Computed values

Q: What does DFT-r2SCAN give for ThCr2Si2-type PrCo2P2?
A: The R(450 nm) is 37 %, the R(550 nm) is 41 %, the R(633 nm) is 43 % and the R(650 nm) is 46 %.

Q: What does DFT-r2SCAN give for La2CuZn (P4/mmm)?
A: The R(450 nm) is 60 %, the R(550 nm) is 60 %, the R(633 nm) is 56 % and the R(650 nm) is 55 %.

Q: What does DFT-r2SCAN give for CaAu2Al2 (I4/mmm)?
A: The R(450 nm) is 59 %, the R(550 nm) is 59 %, the R(633 nm) is 74 % and the R(650 nm) is 75 %.

Task: estimate the DFT-r2SCAN result for Pt3Ag2 (R-3m).
Answer: R(450 nm) 57 %, R(550 nm) 64 %, R(633 nm) 70 % and R(650 nm) 71 %

Q: What does DFT-r2SCAN give for Y2Cu3Ga5 (Ibam)?
A: The R(450 nm) is 50 %, the R(550 nm) is 51 %, the R(633 nm) is 48 % and the R(650 nm) is 49 %.

Q: What does DFT-r2SCAN give for Ca5Pt4Au (P4/mmm)?
A: The R(450 nm) is 59 %, the R(550 nm) is 70 %, the R(633 nm) is 74 % and the R(650 nm) is 75 %.

Task: estimate the DFT-r2SCAN result for ZrCu4ZnAl2 (R-3m).
Answer: R(450 nm) 50 %, R(550 nm) 53 %, R(633 nm) 54 % and R(650 nm) 55 %

Q: What does DFT-r2SCAN give for La2Ir2Si (C2/c)?
A: The R(450 nm) is 48 %, the R(550 nm) is 47 %, the R(633 nm) is 50 % and the R(650 nm) is 51 %.